a (100)-oriented Pt7Rh3 surface (space group No. 12) (13.7 Å film) was studied in HSE06, where its density of electronic states g(E) within roughly 0.2 eV on either side of the Fermi level equals 0.967 states/eV per atom. Within r²SCAN, the (001) surface of Ti8Al (space group I4/mmm) (7.9 Å film) is found to have an E_vac − EF of 3.91 eV. a (11-20)-oriented FeSrO6I surface (space group No. 149) (10.4 Å film) was studied in PBEsol (remark: not the ground state; doubtful: two programs disagree under PBEsol), where its total magnetic moment per atom equals 0.44 μB/atom. Ba substituting for Sr (8-fold site) in Sr3PdP4 (space group Immm) (1 in 12) was studied in r2SCAN+SOC, where its density of electronic states g(E) within roughly 0.4 eV on either side of the Fermi level equals 0.259 states/eV per atom. A Fe-on-Mn substitution in TiMnNa2S4 (space group No. 10) (1 in 4) was studied in r2SCAN+rVV10, where its density of electronic states g(E) within roughly 0.4 eV on either side of the Fermi level equals 0.258 states/eV per atom and its maximum site-projected spin moment equals 4.283 Bohr magnetons. Pd4Pt5Ru (space group No. 123) was studied in r²SCAN, where its mean atomic volume equals 14.9 Å^3/atom. A Re-on-Ir substitution in A15 IrNb3 (1 in 8) was studied in HSEsol, where its density of electronic states g(E) within roughly 0.4 eV on either side of the Fermi level equals 0.460 states/eV per atom. Within r²SCAN, a (11-20)-oriented AuEuAs surface (space group No. 194) (8.8 Å film) is found to have an E_vac − EF of 3.45 eV. a (0001)-oriented Al4Co3 surface (space group No. 166) (19.2 Å film) was studied in PBEsol, where its density of electronic states g(E) within roughly 0.2 eV on either side of the Fermi level equals 0.686 states/eV per atom. PdNi3Ti4Hf4 (space group No. 6) was studied in r2SCAN+rVV10, where its density of electronic states g(E) within roughly 0.4 eV on either side of the Fermi level equals 0.842 states/eV per atom and its mixing energy relative to HfTiNi and HfTiPd in the Pnma structure equals 3.605 meV/atom. Within PBEsol, PtRb4As2 (space group No. 166) is found to have a minimum optical phonon frequency ω_min at the Γ point (imaginary modes negative) of 39.27 cm-1. An isolated sheet of Mo2S3Te (space group No. 12) (1 layer) was studied in HSE06+D3, where its calculated electronic band gap equals 2.04 eV. a (110)-oriented IrCr5 surface (space group No. 123) (8.0 Å film) was studied in PBEsol (remark: doubtful), where its average nearest-neighbour interatomic distance equals 2.409 Å, its film thickness t from the outermost nuclear positions equals 5.985 Å and its closest atom–atom distance equals 2.348 Å. Within SevenNet-l3i5 (machine-learned potential), a neutral Hg vacancy in Hg3S2F2 (space group I213) (28-atom cell, from the pure elements) (remark: doubtful: the cell, or its vacuum, may be too small for this result) is found to have an E_form of 1.22 eV. Ni substituting for Al (site 1 of 3) in Ca2Pt3CuAl4 (space group C222) (1 in 12) was studied in PET-OMat-S (machine-learned potential), where its substitution energy equals 1.37 eV. a (110)-oriented CrMoV2 surface (space group No. 123) (4.2 Å film) was studied in r²SCAN, where its density of electronic states g(E) within roughly 0.2 eV on either side of the Fermi level equals 1.287 states/eV per atom. CoFe7 (space group No. 139) was studied in r²SCAN, where its density of electronic states g(E) within roughly 0.4 eV on either side of the Fermi level equals 0.620 states/eV per atom, its spin polarization P close to the Fermi level equals -54.72 % and its maximum site-projected spin moment equals 2.812 Bohr magnetons. A Cu-on-Mg substitution (site 1 of 5) in BiIn3Mg12 (space group No. 123) (1 in 24) was studied in BEEF-vdW (remark: doubtful), where its density of electronic states g(E) within roughly 0.4 eV on either side of the Fermi level equals 0.383 states/eV per atom. a (100)-oriented CrMn2GeN surface (space group No. 140) (7.8 Å film) was studied in HSE06, where its density of electronic states g(E) within roughly 0.2 eV on either side of the Fermi level equals 0.170 states/eV per atom, its spin polarization P close to the Fermi level equals -9.74 % and its maximum site-projected spin moment equals 3.364 Bohr magnetons. Within LDA, a (100)-oriented CuPdSr3 surface (space group No. 11) (14.1 Å film) is found to have an E_vac − EF of 2.39 eV. A neutral In vacancy in AlIn2Sc5 (space group No. 139) (32-atom cell, from the pure elements) was studied in vdW-DF2 (remark: doubtful: it includes the strain energy of another functional's geometry), where its E_form equals 1.13 eV. The (010) surface of Y6SiTe3S2 (space group C2/m) (12.2 Å film) was studied in rev-vdW-DF2, where its density of electronic states g(E) within roughly 0.2 eV on either side of the Fermi level equals 0.554 states/eV per atom. A Ba-on-Ca substitution in InNi4Ca2Sb3 (space group No. 21) (1 in 6) was studied in PBEsol, where its substitution energy equals 0.16 eV. Within PBEsol, a Ni-on-N substitution in AgBC4N4 (space group No. 215) (1 in 16) is found to have a net magnetic moment of the simulation cell (spin only) of 1 Bohr magnetons and a maximum site-projected spin moment of 0.298 Bohr magnetons. AlGaNAs (space group No. 17) was studied in PBEsol, where its bulk modulus equals 108 GPa. Within SOGGA, a neutral Pd-on-Hf antisite (14-fold site) in Hf2Pd (space group Fd-3m) (24-atom cell, Hf-rich) (remark: doubtful: it includes the strain energy of another functional's geometry) is found to have an E_form of 1.11 eV. Within r²SCAN, a Ca-on-Mo substitution in C40 MoSi2 (1 in 9) is found to have a unit-cell parameter a of 4.675 Å, a lattice constant c of 6.567 Å, an average of the 10 shortest interatomic distances from the doping site of 2.717 Å and a ΔV_atom/V_atom of 3.675 %. A P-on-O substitution (6-fold site) in hexagonal Y2O3 (space group No. 164) (1 in 18) was studied in r²SCAN, where its net magnetic moment of the simulation cell (spin only) equals 1 Bohr magnetons. A neutral As vacancy (site 2 of 4) in Ga5Al3As4Sb4 (space group Cm) (32-atom cell) was studied in PBEsol, where its calculated occupied-unoccupied gap equals 0.000 eV. Neutral antisite Co on the Pt sublattice in PtCoNb2 (space group No. 123) (32-atom cell) was studied in TM, where its density of electronic states g(E) within roughly 0.4 eV on either side of the Fermi level equals 0.850 states/eV per atom. Within BEEF-vdW, a (100)-oriented Bi2Ca2Sr2S surface (space group No. 139) (12.9 Å film) is found to have an E_vac − EF of 3.39 eV. Within vdW-DF3-opt1, Mg3Au2Ag2 (space group R-3m) is found to have a density of electronic states g(E) within roughly 0.2 eV on either side of the Fermi level of 0.288 states/eV per atom.